Simulation summary

[DFT-r2SCAN] Mg2WPt9 (space group P4/mmm): electrons per atom (filled shells, W 5d) = 4.8, band centre from the Fermi level (filled shells, W 5d) = -4.09 eV, electrons per atom (filled shells, Pt 5d) = 9.0, band centre from the Fermi level (filled shells, Pt 5d) = -3.60 eV
[DFT-r2SCAN] Bi2GaAu4Sb (space group P2/m): electrons per atom (filled shells, Bi 6s) = 1.9, band centre from the Fermi level (filled shells, Bi 6s) = -10.98 eV, electrons per atom (filled shells, Bi 6p) = 3.1, band centre from the Fermi level (filled shells, Bi 6p) = -3.20 eV, electrons per atom (filled shells, Sb 5s) = 1.8, band centre from the Fermi level (filled shells, Sb 5s) = -9.36 eV